First-principles data

Σ21 (4-21)[11-2] symmetric tilt grain boundary in diamond-cubic Si
functional: HSE06
remark: not checked against measurements
work of separation: 2.49 J/m²

the Σ17 (410)[001] symmetric tilt grain boundary in rock-salt MgO
functional: r2SCAN
remark: not checked against measurements
work of separation: 1.22 J/m²

Σ3 asymmetric tilt GB in fcc Au, (11-1) plane of one grain facing (-1-15) of the other, tilt axis [1-10]
functional: RPBE
remark: not checked against measurements; a lower structure may exist
work of separation: 0.94 J/m²

the Σ9 (111)/(-1-15)[1-10] asymmetric tilt grain boundary in rock-salt ZrN
functional: r2SCAN
remark: not checked against measurements
work of separation: 2.63 J/m²